Simulation summary

- melt-quenched amorphous Si:H (18 at.% H, ρ = 2.319 g/cm³): r2SCAN with HSE06's shift (remark: a learned potential made the glass; this method failed a lab check: refractive index) refractive index n at λ = 633 nm 4.098
- melt-quenched amorphous Si-Mg-Zr-O (cation ratio Si:Mg:Zr = 65:28:7): r2SCAN with HSE06's shift (remark: a learned potential made the glass) calculated Tauc gap 5.63 eV, refractive index n at λ = 633 nm 1.584
- amorphous In66Ge24Sn10 oxide: r2SCAN with HSE06's shift (remark: a learned potential made the glass) refractive index n at λ = 633 nm 2.032
- amorphous Al67B33 oxide: r2SCAN with HSE06's shift (remark: a learned potential made the glass) calculated Tauc gap 6.30 eV, refractive index n at λ = 633 nm 1.622
- amorphous Si76Ca24 oxynitride with 52% N: r²SCAN (remark: a learned potential made the glass) static dielectric constant ε$_{0}$ 9.91
- melt-quenched amorphous La-Ti-O (cation ratio La:Ti = 56:44): r²SCAN (remark: a learned potential made the glass) static dielectric constant ε$_{0}$ 22.9
- amorphous Al43B23Na22Si12 oxide: r²SCAN (remark: a learned potential made the glass) static dielectric constant ε$_{0}$ 6.32
- amorphous Si39Sb10Te51: r2SCAN with HSE06's shift (remark: a learned potential made the glass) refractive index n at λ = 1550 nm 3.251
- melt-quenched amorphous SiN$_{0.351}$ (ρ = 2.689 g/cm³): r2SCAN+rVV10 (remark: a learned potential made the glass) tensile modulus 148 GPa, average number of nearest neighbors per atom 3.77, average bond length 2.097 Å, energy of formation from the elements -0.266 eV per atom, P 2.8 GPa
- melt-quenched amorphous Si$_{0.721}$N$_{0.279}$:H (39 at.% H, ρ = 2.139 g/cm³): r²SCAN (remark: a learned potential made the glass) static dielectric constant ε$_{0}$ 8.25
- melt-quenched amorphous germanium-silicon-tellurium (27 at.% Ge, 13 at.% Si and 60 at.% Te): r2SCAN+D3 (remark: a learned potential made the glass) calculated band gap excluding tail states 1.05 eV
- melt-quenched amorphous germanium-antimony-sulfur (45 at.% Ge, 20 at.% Sb and 35 at.% S): r²SCAN (remark: a learned potential made the glass) static dielectric constant ε$_{0}$ 22.1
- amorphous Ga9Ge7Te84: r2SCAN with HSE06's shift (remark: a learned potential made the glass) refractive index n at λ = 1550 nm 4.483
- melt-quenched amorphous (Al$_{0.8}$La$_{0.2}$)$_{2}$O$_{3}$: r2SCAN+rVV10 (remark: a learned potential made the glass) mass density 3.946 g cm⁻³, tensile modulus 118 GPa, ⟨CN_cation⟩ 5.00, average bond length 2.011 Å, energy of formation from the elements -3.34 eV per atom
- melt-quenched amorphous Si-Al-Na-O (cation ratio Si:Al:Na = 71:17:12): r2SCAN+rVV10 (remark: a learned potential made the glass) mass density 2.327 g cm⁻³, tensile modulus 69.3 GPa, ⟨CN_cation⟩ 4.16, average bond length 1.766 Å, energy of formation from the elements -2.97 eV per atom
- melt-quenched amorphous boron-carbon (74 at.% B and 26 at.% C, ρ = 2.656 g/cm³): r2SCAN+rVV10 (remark: a learned potential made the glass) tensile modulus 443 GPa, average number of nearest neighbors per atom 5.23, average bond length 1.708 Å, energy of formation from the elements 0.272 eV per atom, P 7.6 GPa
- amorphous Mg29Zr29Ti26La16 oxide: r2SCAN+rVV10 (remark: a learned potential made the glass) mass density 4.703 g cm⁻³, tensile modulus 115 GPa, ⟨CN_cation⟩ 5.78, average bond length 2.130 Å, energy of formation from the elements -3.43 eV per atom
- melt-quenched amorphous Hf-Y-Si-Zr-O (cation ratio Hf:Y:Si:Zr = 33:25:24:18): r²SCAN (remark: a learned potential made the glass) static dielectric constant ε$_{0}$ 14.4
- amorphous Hf66Zr19La15 oxide: r2SCAN+rVV10 (remark: a learned potential made the glass) mass density 8.098 g cm⁻³, tensile modulus 134 GPa, ⟨CN_cation⟩ 6.47, average bond length 2.178 Å, energy of formation from the elements -3.74 eV per atom
- melt-quenched amorphous Al-Y-Hf-O (cation ratio Al:Y:Hf = 41:38:21): r2SCAN with HSE06's shift (remark: a learned potential made the glass) calculated Tauc gap 5.72 eV, refractive index n at λ = 633 nm 1.892
- melt-quenched amorphous Y-Si-O (cation ratio Y:Si = 51:49): r²SCAN (remark: a learned potential made the glass) static dielectric constant ε$_{0}$ 11.5
- melt-quenched amorphous germanium-tellurium-selenium (19 at.% Ge, 47 at.% Te and 34 at.% Se): r2SCAN with HSE06's shift (remark: a learned potential made the glass) refractive index n at λ = 1550 nm 3.621
- melt-quenched amorphous Hf-Ge-Nb-O (cation ratio Hf:Ge:Nb = 74:15:11): r2SCAN+rVV10 (remark: a learned potential made the glass) mass density 7.929 g cm⁻³, tensile modulus 123 GPa, ⟨CN_cation⟩ 6.00, average bond length 2.053 Å, energy of formation from the elements -3.31 eV per atom
- amorphous Zr35Hf34Y31 oxide: r2SCAN with HSE06's shift (remark: a learned potential made the glass) calculated Tauc gap 5.32 eV, refractive index n at λ = 633 nm 2.091
- melt-quenched amorphous Mg-doped SnO$_{2}$ (20 cation % Mg): r2SCAN+rVV10 (remark: a learned potential made the glass) mass density 6.049 g cm⁻³, tensile modulus 122 GPa, ⟨CN_cation⟩ 5.67, average bond length 2.059 Å, energy of formation from the elements -1.92 eV per atom
- melt-quenched amorphous Si$_{27.2}$B$_{11.1}$O$_{43.2}$N$_{18.5}$: r2SCAN with HSE06's shift (remark: a learned potential made the glass) calculated Tauc gap 5.25 eV, refractive index n at λ = 633 nm 1.617
- amorphous As37Sb29Se28S6: r2SCAN with HSE06's shift (remark: a learned potential made the glass) refractive index n at λ = 1550 nm 3.980
- amorphous Si91Ca9 oxynitride with 77% N: r2SCAN+rVV10 (remark: a learned potential made the glass) mass density 2.954 g cm⁻³, tensile modulus 198 GPa, ⟨CN_cation⟩ 4.20, average bond length 1.828 Å, energy of formation from the elements -1.48 eV per atom
- melt-quenched amorphous Zr$_{33.9}$Si$_{2.5}$O$_{45.2}$N$_{18.4}$: r2SCAN with HSE06's shift (remark: a learned potential made the glass) calculated Tauc gap 3.47 eV, refractive index n at λ = 633 nm 2.381
- amorphous Nb70Ti16Si14 oxide: r2SCAN+rVV10 (remark: a learned potential made the glass) mass density 3.856 g cm⁻³, tensile modulus 70.0 GPa, ⟨CN_cation⟩ 5.23, average bond length 1.900 Å, energy of formation from the elements -2.91 eV per atom
- melt-quenched amorphous (Zr$_{0.73}$Hf$_{0.19}$Si$_{0.08}$)O$_{2}$: r2SCAN with HSE06's shift (remark: a learned potential made the glass) calculated Tauc gap 5.19 eV, refractive index n at λ = 633 nm 2.128
- amorphous Si40H36N19O5 at 2.348 g/cm³: r2SCAN with HSE06's shift (remark: a learned potential made the glass; this method failed a lab check: refractive index) refractive index n at λ = 633 nm 2.555